According to TASK on r2SCAN+rVV10 geometries, 2H-MoSe2 (P63/mmc) with Cl on 2.08% of the Se sites (6.7×10²⁰ cm⁻³) (bulk layered crystal, periodic array of neutral dopants, at the undoped r2SCAN+rVV10 lattice, site symmetry 3m, no spin-orbit coupling) (remark: not checked against measurements; another form is close in energy, and other methods may prefer it; its carriers are neither clearly free nor bound) has a separation above the conduction band edge of the valley at 0.25 of the way from K to H, undoped host of 0.032 eV, a depth of the valence valley at K below the valence band edge in the undoped host of 0.330 eV and a doped-minus-undoped depth of the valence valley at K below the valence band edge of -0.005 eV.

At the ωB97X-D3(BJ) level, the gas-phase reaction WH$_{2}$(O)F$_{2}$ + H$_{2}$ → WH$_{3}$(O)F + HF shows a bond length r(W–F) (reactant 1, reacting bond) of 1.87 Å, a Mayer bond order of the reacting W-F bond in the first reactant of 0.96, a Hirshfeld charge q_W in reactant 1 of 0.80 e, a length of the reacting H–H bond in the second reactant of 0.76 Å and a bond order (Mayer) of the second reactant's H-H bond involved in the reaction of 1.00.

According to GGA-PBEsol, the band of the Sn-O stretch of OH bonded to Sn (the lower in wavenumber of 2 such; one mode per cell) at the reacting site before the step Sn-O-H* + HfCl4 → Sn-O-HfCl3* + HCl (earlier: SnCl4 binds at O-H and loses Cl as HCl, then H2O replaces the grafted group's Cl with OH, releasing HCl (three times)) on α-cristobalite SiO2(101) with 4.9 single silanols per nm² (1.6 nm² cell) (remark: such values missed their lab check in r2SCAN+rVV10) has a harmonic normal-mode frequency of 528 cm⁻¹.

According to rev-vdW-DF2, the band of the O-C stretch of CH3 bonded to O (mixed with the C-C stretch of CH2 bonded to C and Si; 3 modes per cell) at the reacting site after the step Si-H* + Si(nPr)(OMe)3 → Si-Si(nPr)(OMe)2* + MeOH on H-saturated Si(100)-2×1 (two H per dimer, one on each Si) (1.2 nm² cell) (remark: the product may have lower forms) has a harmonic vibrational frequency (intensity-weighted average) of 1057 cm⁻¹.

At the r2SCAN-D4/SMD//B3LYP-D4 level, NH$_{3}$-assisted hydrolysis of the Si–N bond in the silicon oxynitride cluster model Si(OSiH$_{3}$)$_{3}$-NHSiH$_{3}$ in aqueous solution (3 further explicit waters, etchant at 1 mol/L, associative path) (remark: this method missed its lab check) shows a ΔG‡ of TS4 (Si–N bond scission) measured from the separated reactants at 25 °C of 26.7 kJ mol⁻¹ and a relative free energy of the product complex (PC) at 25 °C, with the sum of the isolated reactants set to zero of -14.3 kJ mol⁻¹.

According to r2SCAN with a full core hole, an O atom (of a hydroxyl; neighbours Zn at 1.96 Å (which has 5 O), Ga at 2.10 Å (5 O), Zn at 2.40 Å (5 O); H at 0.973 Å; 0.97 Å from the defect) at interstitial H (charge +1; as a hydroxyl; nearest metals Zn at 2.4 Å, Ga at 2.7 Å, Zn at 2.8 Å, Ga at 2.8 Å and Zn at 2.9 Å) in amorphous InGaZnO4 of low density (5.53 g/cm³) (1 eV broadening, energy scale calibrated to ZnO's measured peak) (remark: such values missed their lab check; a learned potential made the glass) has an onset energy of the oxygen K-edge NEXAFS spectrum at the 0.25 Mb level of 533.34 eV, an O K-edge XAS centroid (528–548 eV) of 539.30 eV, a position of the 1st of 3 absorption peaks at the O K edge of 535.4 eV, a photon energy of O K-edge absorption peak 2 of 3 of 539.5 eV and a photon energy at the 3rd of 3 O K-edge absorption maxima of 542.5 eV.

According to HSE06, Ti-doped tetragonal Hf$_{0.25}$Zr$_{0.75}$O$_{2}$ (P42/nmc) with 3.12% of the cation sites substituted (stress-free, one quasi-random Zr24Hf7TiO64 cell) (remark: not checked against measurements) has a theoretical band gap (counting any defect levels) of 5.31 eV.

At the HSE06 on r2SCAN+rVV10 geometries level, a bilayer of GaSe-type GaInSe2 (Se-Ga-In-Se from the bottom) on SnSe2 in AbC AccA stacking (sites lettered from the bottom, anions in capitals, strained to a common lattice) (remark: not checked against measurements) shows a VBM relative to the vacuum level above (at 0.25 of the way from Γ to K) of -6.483 eV, a wavefunction weight on layer 1 from the bottom at the valence band edge E$_{v}$ of 15 %, a wavefunction weight on layer 2 from the bottom at the valence band edge E$_{v}$ of 85 %, a conduction band minimum at M relative to the top vacuum level of -5.331 eV, a contribution of layer 1 from the bottom to the conduction band minimum of 97 % and a contribution of layer 2 from the bottom to the conduction band minimum of 3 %.

At the ωB97M-V//r2SCAN+rVV10 level, the ligand transfer O* + Hacnac → O-H* + acnac* (acnac = 4-iminopent-2-en-2-olate), which hands acnac to a top Al atom (originally bonded to 3 O) on bare α-Al2O3(0001) (1.37 nm² cell) (remark: not checked against measurements) shows an adsorption energy before reaction (negative if bound) of -2.55 eV, a ΔE$_{rxn}$ (separated reactants → product) of -2.94 eV and a reaction energy from the separated reactants to the product, in the surface's lowest form found of -3.14 eV.

According to optB88-vdW//rev-vdW-DF2, *CH$_{3}$CH(CH$_{3}$)OH → *CH$_{3}$CH(CH$_{2}$)OH + *H on CH$_{2}$CHCH$_{2}$*-precovered Mo(110), 2.7 CH$_{2}$CHCH$_{2}$* nm⁻² (1.12 nm² cell) (remark: the same calculation in rev-vdW-DF2 missed its lab check on clean surfaces' barriers) has an activation barrier relative to the adsorbed reactant of 1.05 eV and a transition-state destabilization relative to the clean surface, both energies referenced to the gas (positive = less stable) of 0.55 eV.

At the transition-state theory on PBEsol with r2SCAN+rVV10's prefactor level, a single Zn adatom on bare AlN(10-10) (remark: the same calculation in r2SCAN+rVV10 missed its lab check on barriers) shows a rate constant k$_{hop}$(25 °C) per path, easiest direction of 2.8e+06 s⁻¹, a rate constant k$_{hop}$(100 °C) per path, easiest direction of 5.1e+07 s⁻¹, a rate constant k$_{hop}$(250 °C) per path, easiest direction of 1.4e+09 s⁻¹ and a rate constant k$_{hop}$(400 °C) per path, easiest direction of 9.2e+09 s⁻¹.

According to rev-vdW-DF2, the Al(CH$_{3}$CH(CH$_{2}$)CH$_{3}$)3Cl* → Al(CH$_{3}$CH(CH$_{2}$)CH$_{3}$)3* + Cl* step on Al-terminated ZrAl$_{3}$(110) in the D0₂₃ (tI16) structure (remark: a reactant or product has no intact minimum) has a d(Al–Cl) at the transition state for the bond being cleaved of 3.46 Å, a transition-state imaginary-mode wavenumber with immobile slab atoms, sign dropped of 33 cm⁻¹, a net QTAIM charge on the adsorbate in the transition state of -0.97 e and a zero-point vibrational energy correction to the forward reaction barrier of 0.00 eV.

According to RPBE//r2SCAN+rVV10, the reaction CH3* + H* → CH4(g) (recombinative desorption) at two bonded surface atoms (In-CH3 and As-H) on otherwise clean GaAs(110) (1.35 nm² cell) (remark: not checked against measurements) has a reaction energy to the separated products of -0.85 eV, a ΔE$_{r}$ to the adsorbed product state, prior to desorption of -0.72 eV and a desorption energy of the gaseous product of -0.13 eV.

According to r²SCAN, a free-standing wire, 1.06 nm across and running along [0001], of Ni$_{2}$Al$_{3}$ (space group P-3m1) (32 atoms per repeat, as Al19Ni13) has a proportion of bulk bonds up to 2.91 Å long missing from the unrelaxed as-cut structure of 22 % and a fraction of atoms with CN < CN_bulk in the ideal bulk-truncated structure of 66 %.

At the harmonic transition-state theory on RPBE//rev-vdW-DF2 level, the surface reaction Si$_{2}$Cl$_{6}$(ads) → 2 SiCl$_{3}$(ads) on Si-terminated CoSi$_{2}$(111) with 3.6 CO per nm² coadsorbed (1.12 nm² cell) (remark: only an estimate, as no saddle converged; may be too fast, as any rise to the separated fragments isn't counted; the reactant is unbound in this method, so this means little) shows a log10(k$_{1}$/s⁻¹), forward step, T = 200 °C of -10.8, a log10(k$_{1}$/s⁻¹), forward step, T = 300 °C of -6.8 and a log10(k$_{1}$/s⁻¹), forward step, T = 400 °C of -3.9.

According to DD-RSH-CAM, a chromium interstitial defect in ordered AlSb$_{0.125}$As$_{0.875}$ (space group F-43m) (an ordered alloy) (remark: a lower state may be missing; less sure for a partly filled d or f shell; a charge may not be stable; this method missed its lab check) has a double donor level (+2/+1) above E$_{v}$ of 0.27 eV and a double donor level (+2/+1) below E$_{c}$ of 1.51 eV.